First-principles data

[r²SCAN with spin–orbit coupling] LiSbBr6 (C2/m, No. 12): SOC-induced valence-band spin splitting = 0.00 meV, valence-band spin-splitting strength α_v = 0.00 eV Å, CB spin splitting = 0.00 meV, spin-splitting strength α in the conduction band = 0.00 eV Å
[DFT-r2SCAN] CuPO4 (I-4, No. 82): hole effective mass in the ab plane = 1.8 m0, c-axis hole effective mass = 5.7 m0
[DFT-r2SCAN] Zr2TiS4 (C2/m, No. 12): net magnetization = 0.0 μB/atom
[r²SCAN+rVV10] FrCuMgSe2 (Cmme): V_zz at the Mg nucleus = 0.63 ×10²¹ V/m², Mg-site field-gradient asymmetry parameter = 0.55, Mg quadrupolar coupling constant C_Q (absolute value) = 3.02 MHz, highest zero-field quadrupole resonance frequency of the Mg nuclei = 0.861 MHz, V_zz at the Se nucleus = 5.64 ×10²¹ V/m², Se-site field-gradient asymmetry parameter = 0.62
[r²SCAN+rVV10] RbInSnBr6 (P312, No. 149): ⟨q_Bader⟩(Rb) = 0.86 e, ⟨q_Bader⟩(In) = 1.55 e, ⟨q_Bader⟩(Sn) = 1.21 e, ⟨q_Bader⟩(Br) = -0.60 e
[DFT-r2SCAN] SrAsO3 (P1, No. 1): splitting of the top two valence bands = 0.74 eV
[DFT-r2SCAN] MnSc3Se6 (R-3, No. 148): Bader volume averaged over Mn sites = 11.4 Å3, Bader volume averaged over Sc sites = 11.3 Å3, Bader volume averaged over Se sites = 32.3 Å3
[DFT-r2SCAN] ordered Mg0.5Zn0.5O (P3m1, No. 156): m_n* parallel to the (001) plane = 0.29 m0, c-axis electron effective mass = 0.31 m0